DFT results

We ran BEEF-vdW on the neutral point defect Cᵢ in Ba₄Ag₃Cu [#25] (32-atom supercell, elemental reference states) (remark: doubtful: it includes the strain energy of another functional's geometry) and found that its defect formation energy is 1.8 eV. When Ta₈Ir₈Al₁₅Pb [#107] is calculated with hybrid DFT (HSE06), the N(E) within ~0.4 eV of EF is 0.220 states/eV per atom. We ran PET-OMat-S (machine-learned potential) on the neutral point defect Cd_Te (site 6 of 6) in Cd₈SSeTe₆ [#8] (32-atom supercell, elemental reference states) and found that its defect formation energy is 2.6 eV. When the (010) CoNiTe₄ surface [#12] (3.8-Å-thick slab) is calculated with DFT (PBEsol), the surface formation energy is 0.6 J/m². We ran DFT (r2SCAN) on CoPd₂Ge₇Sb [#1] and found that its average nearest-neighbor distance for germanium atoms is 2.376 Å. When the (100) surface of Nb2Ir2In [P4/mbm] (7.7 Å film) is calculated with rev-vdW-DF2, the workfunction is 4.5 eV. When the neutral point defect Neᵢ in Cd₄Hg₂S₅Se [#156] (36-atom supercell) is calculated with DFT (r2SCAN), the maximum host-atom displacement Δr_max is 0.191 Å. When a neutral Pt-on-Se antisite (site 2 of 3) in Pt3TeS2Se3 [P3m1] (36-atom cell) is calculated with r²SCAN+D3(BJ), the N(E) within ~0.4 eV of EF is 0.210 states/eV per atom.